First-principles data

Cs2ThBr6 (space group Fm-3m) by r2SCAN+SOC -> split-off energy Δso 0.26 eV
Fr2KInBr6 (space group Fm-3m) by r2SCAN+SOC -> split-off energy Δso 0.29 eV